Computed values

[r²SCAN+rVV10 with HSE06 band edges] SnF4 (I4/mmm), Ga on Sn's site (remark: further charges may be stable): number of unpaired electrons per defect of charge 0 = 1, number of unpaired electrons per defect of charge -1 = 0.00
[HSE06 hybrid DFT] beta-gallium(III) oxide (C2/m, #12), carbon on the oxygen site paired with sulfur on the oxygen site (C_O–S_O) (remark: C_O–S_O(+6) may not be converged; the host may rearrange around C_O–S_O(+6)): complex binding energy for C_O[+4] + S_O[+2] ⇌ (C_O–S_O)[+6] (positive if bound) = -1.04 eV
[r2SCAN meta-GGA] diamond-cubic silicon (Fd-3m, #227), N_i migration, q = -1: ΔEm for 3D migration = 0.46 eV
[r2SCAN meta-GGA] Li2AgPb (F-43m, #216), (111) surface plane, a half-occupied layer of Li termination above Li and Pb: work function Φ = 3.0 eV